## carbon disulfide in Cmce, No. 64, at 2 GPa
rVV10 results
calculated energy gap: 2.27 eV